{"formula": "rhombohedral VNbC2", "sg": "R-3m, rhombohedral", "case": "(10-10) surface plane, 3.6 Å thin film", "xc": "PBEsol", "remark": "doubtful: it includes the strain energy of another functional's geometry", "E_surf [J/m²]": 3.05}
{"formula": "In2BPSb2", "sg": "P3m1", "case": "(11-20) surface, 4.2 Å film", "xc": "r2SCAN+SOC", "remark": "doubtful: it includes the strain energy of another functional's geometry", "E_surf [J/m²]": 0.33}
{"formula": "α-Sr2CrO4", "sg": "I4/mmm", "case": "(001) surface, 18.8 Å film", "xc": "PBEsol+U", "remark": "doubtful: it includes the strain energy of another functional's geometry", "E_surf [J/m²]": 0.73}
{"formula": "tetragonal SrNi2Ge2", "sg": "I4/mmm, tetragonal", "case": "(101) surface plane, 11.5 Å thin film", "xc": "PBE", "E_surf [J/m²]": 1.14}
{"formula": "orthorhombic InS", "sg": "Pnnm, orthorhombic", "case": "(010) surface plane, 16.0 Å thin film", "xc": "PBE", "E_surf [J/m²]": 0.76}
{"formula": "cubic Na3SbS4", "sg": "I-43m, cubic", "case": "(001) surface plane, 10.7 Å thin film", "xc": "LDA", "remark": "doubtful: it includes the strain energy of another functional's geometry", "E_surf [J/m²]": 0.42}
{"formula": "cubic Ba2YNbO6", "sg": "Fm-3m, cubic", "case": "(110) surface plane, 9.0 Å thin film", "xc": "r2SCAN+rVV10", "E_surf [J/m²]": 1.62}
{"formula": "D023 ZrAl3", "sg": "I4/mmm, tetragonal", "case": "(100) surface plane, 6.0 Å thin film", "xc": "PET-MAD-S 1.6 (machine-learned potential)", "E_surf [J/m²]": 1.75}
{"formula": "orthorhombic Ge2N2O", "sg": "Cmc21, orthorhombic", "case": "(010) surface plane, 5.8 Å thin film", "xc": "PBE+D3(BJ)", "remark": "doubtful: it includes the strain energy of another functional's geometry", "E_surf [J/m²]": 1.61}
{"formula": "trigonal BaAlSiH", "sg": "P3m1, trigonal", "case": "(11-20) surface plane, 4.3 Å thin film", "xc": "PBEsol", "E_surf [J/m²]": 0.92}
{"formula": "W2MoSi6", "sg": "C222", "case": "(001) surface, 19.8 Å film", "xc": "r2SCAN", "remark": "doubtful: it includes the strain energy of another functional's geometry", "E_surf [J/m²]": 2.13}
{"formula": "zinc-blende AlP", "case": "(110) surface plane, 5.8 Å thin film", "xc": "LDA", "E_surf [J/m²]": 1.14}
{"formula": "tetragonal CuAuSn", "sg": "I4/mmm, tetragonal", "case": "(001) surface plane, 12.8 Å thin film", "xc": "r2SCAN", "remark": "doubtful: it includes the strain energy of another functional's geometry", "E_surf [J/m²]": 0.75}
{"formula": "wurtzite InP", "sg": "P63mc", "case": "(10-10) surface, 7.3 Å film", "xc": "PBE+D3(BJ)", "remark": "doubtful: it includes the strain energy of another functional's geometry", "E_surf [J/m²]": 0.72, "experiment": "InP (F-43m): surface energy 0.86 J/m² (single crystal, (110) face, indentation bend fracture)"}
{"formula": "GaAl4As5", "sg": "I-4", "case": "(100) surface, 4.5 Å film", "xc": "PET-MAD-S 1.6+D3(BJ) (machine-learned potential)", "E_surf [J/m²]": 1.56}
{"formula": "tetragonal IrO2", "sg": "P42/mnm, tetragonal", "case": "(100) surface plane, 11.2 Å thin film", "xc": "PBE", "remark": "doubtful: it includes the strain energy of another functional's geometry", "E_surf [J/m²]": 1.89}